1. Y-Ru-In compound YRuIn₃ [Pm3̄m, cubic], Pt_Ru, 1 out of 6: HSE06 DOS within ~0.4 eV of EF 0.334 states/eV per atom
2. NbAlCN [P3m1, trigonal], V_Nb⁰ (next to 4 C), 36-atom simulation cell: N12 DOS within ~0.4 eV of EF 0.334 states/eV per atom
3. IrPtSi (iridium platinum silicide) [F4̄3m, cubic], As_Si, 1 out of 8: HSE03 DOS within ~0.4 eV of EF 0.255 states/eV per atom
4. Nb₂CN [P3m1, trigonal], V_Nb⁰ (site 2 of 4), relative to the pure elements, supercell of 32 atoms: r²SCAN formation energy 2.82 eV
5. CaNaClBr₂(100) slab [Cmcm, orthorhombic], t_film = 4.1 Å: HSE06 computed Eg 5.14 eV
6. ScCa₂SbO₆(010) slab [P2₁/c, monoclinic], t_film = 5.6 Å: r2SCAN+D3(BJ)-ATM ionization potential 5.81 eV
7. Pt₂V₂SSe₇ [Pm, monoclinic], v_Se⁰ (site 6 of 7), 24-atom simulation cell: PBEsol+DMFT largest long-lived d-shell local moment in the paramagnetic state 1.029 μB, largest instantaneous d-shell magnetic moment 1.989 μB
8. W-Mo compound W₆Mo [I4/mmm, tetragonal], (100) surface, t_film = 6.3 Å: PBEsol DOS within ~0.2 eV of EF 1.241 states/eV per atom